formula, system, method, remark, result
Gd-doped polar orthorhombic HfO2 (Pca2₁) with Gd on 12.5% of cation sites and charge-compensating vacancies on 3.12% of O sites, "fully relaxed (zero stress), one Hf28Gd4O62 SQS realization, single ferroelectric domain, Voigt axes 1 ∥ long lattice vector and 3 ∥ P counted from fluorite", DFT (LDA), not checked against measurements, piezoelectric tensor component e33 -0.88 C/m2; piezoelectric tensor component e31 0.11 C/m2; piezoelectric tensor component e32 -1.00 C/m2; piezoelectric tensor component e15 0.32 C/m2; piezoelectric tensor component e24 0.78 C/m2
polar orthorhombic (Pca21) Hf0.5Zr0.5O2 with Gd on 12.5% of the cation sites and compensating vacancies on 3.12% of the O sites, "stress-free, one quasi-random Hf14Zr14Gd4O62 cell, single domain, axis 1 the long one and 3 along the polarization as counted from fluorite", DFT-PBEsol, not checked against measurements, piezoelectric tensor component e33 -0.72 C/m2; piezoelectric tensor component e31 0.04 C/m2; piezoelectric tensor component e32 -1.05 C/m2; piezoelectric tensor component e15 0.23 C/m2; piezoelectric tensor component e24 0.77 C/m2
wurtzite AlN with Sc on 16.7% of the cation sites, "stress-free, one quasi-random Al40Sc8N48 cell, single domain", DFT-PBEsol, -, "piezoelectric tensor component e33 2.08 C/m2; piezoelectric tensor component e31 -0.72 C/m2; piezoelectric tensor component e15 -0.30 C/m2; effective thin-film piezoelectric coefficient e31,f -1.70 C/m2"
polar orthorhombic (Pca21) HfO2 with Al on 3.12% of the cation sites and F on 1.56% of the anion sites, "fully relaxed (zero stress), one Hf31AlO63F SQS realization, single ferroelectric domain, Voigt axes 1 ∥ long lattice vector and 3 ∥ P counted from fluorite", DFT-HSE06, not checked against measurements, piezoelectric tensor component e33 -1.34 C/m2; piezoelectric tensor component e31 -2.18 C/m2; piezoelectric tensor component e32 -1.50 C/m2; piezoelectric tensor component e15 -0.42 C/m2; piezoelectric tensor component e24 0.48 C/m2
Sc-doped polar orthorhombic HfO2 (Pca2₁) with Sc on 6.25% of cation sites and charge-compensating vacancies on 1.56% of O sites, "(001) film with εxx = εyy = -2% in the film plane, one quasirandom Hf30Sc2O63 supercell, monodomain, index 1 for the long axis, index 3 for the polarization direction relative to fluorite", DFT (LDA), not checked against measurements, piezoelectric tensor component e33 -0.80 C/m2; piezoelectric tensor component e31 -0.55 C/m2; piezoelectric tensor component e32 -1.36 C/m2; piezoelectric tensor component e15 0.04 C/m2; piezoelectric tensor component e24 0.83 C/m2
wurtzite AlN doped with 12.5% B on the cation sites, "stress-free, Al42B6N48 SQS supercell, one configuration, monodomain", DFT-HSE06, not checked against measurements, "piezoelectric tensor component e33 1.36 C/m2; piezoelectric tensor component e31 -0.52 C/m2; piezoelectric tensor component e15 -0.21 C/m2; effective thin-film piezoelectric coefficient e31,f -0.91 C/m2"
wurtzite Ga0.75Sc0.25N doped with 16.7% B on the cation sites, "stress-free, Ga28Sc12B8N48 SQS supercell, one configuration, monodomain", DFT (LDA), not checked against measurements, "piezoelectric tensor component e33 1.59 C/m2; piezoelectric tensor component e31 -0.67 C/m2; piezoelectric tensor component e15 -0.26 C/m2; effective thin-film piezoelectric coefficient e31,f -1.43 C/m2"
polar orthorhombic (Pca21) HfO2 with Al on 6.25% of the cation sites and compensating vacancies on 1.56% of the O sites, "(001) film at 0% biaxial strain, one quasi-random Hf30Al2O63 cell, single domain, axis 1 the long one and 3 along the polarization as counted from fluorite", DFT (LDA), not checked against measurements, piezoelectric tensor component e33 -1.25 C/m2; piezoelectric tensor component e31 -1.12 C/m2; piezoelectric tensor component e32 -1.38 C/m2; piezoelectric tensor component e15 -0.17 C/m2; piezoelectric tensor component e24 0.93 C/m2
wurtzite AlN co-doped with Zn (16.7% of cation sites) and Si (16.7% of cation sites), "stress-free, Al32Zn8Si8N48 SQS supercell, one configuration, monodomain", DFT (LDA), not checked against measurements, "piezoelectric tensor component e33 1.33 C/m2; piezoelectric tensor component e31 -0.59 C/m2; piezoelectric tensor component e15 -0.36 C/m2; effective thin-film piezoelectric coefficient e31,f -0.97 C/m2"
"Sc-doped polar orthorhombic (Pca2_1) ZrO2 with Sc on 6.25% of cation sites, compensating vacancies on 1.56% and uncompensated vacancies on 3.12% of the O sites", "fully relaxed (zero stress), one Zr30Sc2O61 SQS realization, single ferroelectric domain, Voigt axes 1 ∥ long lattice vector and 3 ∥ P counted from fluorite", DFT-HSE06, not checked against measurements, piezoelectric tensor component e33 -1.51 C/m2; piezoelectric tensor component e31 -1.52 C/m2; piezoelectric tensor component e32 -1.49 C/m2; piezoelectric tensor component e15 -0.22 C/m2; piezoelectric tensor component e24 0.62 C/m2
wurtzite AlN doped with 8.33% Lu on the cation sites, "(0001)-oriented film at -1% biaxial strain, single Al44Lu4N48 special quasirandom structure, monodomain", DFT-PBEsol, not checked against measurements, "piezoelectric tensor component e33 1.55 C/m2; piezoelectric tensor component e31 -0.71 C/m2; piezoelectric tensor component e15 -0.40 C/m2; effective thin-film piezoelectric coefficient e31,f -1.27 C/m2"
Gd-doped polar orthorhombic Hf0.25Zr0.75O2 (Pca2₁) with Gd on 12.5% of cation sites and charge-compensating vacancies on 3.12% of O sites, "fully relaxed (zero stress), one Zr21Hf7Gd4O62 SQS realization, single ferroelectric domain, Voigt axes 1 ∥ long lattice vector and 3 ∥ P counted from fluorite", DFT-HSE06, not checked against measurements; the polar phase is strongly distorted; a more distorted form of the stress-free polar phase is lower; linear only in small strains; functionals disagree widely, piezoelectric tensor component e33 -0.63 C/m2